Calculated properties

formula; symmetry; case; method; remark; surface energy σ [J m-2]
IrGe(100) surface; Pnma; 13.9 Å film; r2SCAN+D3(BJ); -; 2.6
RbSrCl2Br; P4/mbm; (100) surface, 11.4 Å film; HSE06; -; 0.2
PtAg; P4/nmm; (110) surface, 5.9 Å film; mBEEF; doubtful: it includes the strain energy of another functional's geometry; 1.4
K2PdTe2; Immm; (100) surface, 8.0 Å film; PBEsol; -; 0.6
Cs2KI3; P-3m1; (11-20) surface, 5.2 Å film; PBEsol; -; 0.1
V₅Si(010) surface; Cmmm; 6.1 Å film; optB88-vdW; doubtful: it includes the strain energy of another functional's geometry; 3.2
Sc₄PtCu₂Ga(10-10) surface; R-3m; 5.3 Å film; PBEsol; -; 1.6
Cd2HgS2Se; Imm2; (010) surface, 6.3 Å film; mBEEF; doubtful: it includes the strain energy of another functional's geometry; 0.3
LaCO(010) surface; C2/m; 7.9 Å film; r²SCAN; doubtful: it includes the strain energy of another functional's geometry; 0.9
Sc₂Rh₃Ga(10-10) surface; P-3m1; 7.6 Å film; HSE06; doubtful: it includes the strain energy of another functional's geometry; 2.1
Ni₂AuSn₄(10-11) surface; R-3m; 3.6 Å film; r²SCAN; -; 0.8
Sc3Pt3CuGe2; P-62m; (10-10) surface, 22.7 Å film; WC; doubtful: it includes the strain energy of another functional's geometry; 1.9
GaB₂As₂Sb(100) surface; Imm2; 5.3 Å film; PBEsol; -; 0.9
Ni3Sn-type La₃Al(0001) surface; -; 5.4 Å film; HSE06; doubtful: it includes the strain energy of another functional's geometry; 0.8
V2AuS4; Imm2; (110) surface, 15.3 Å film; r2SCAN+SOC; doubtful: it includes the strain energy of another functional's geometry; 0.9
Zr3IrRh2Zn3; P-62m; (10-10) surface, 12.6 Å film; PET-OMAD-S (machine-learned potential); -; 1.9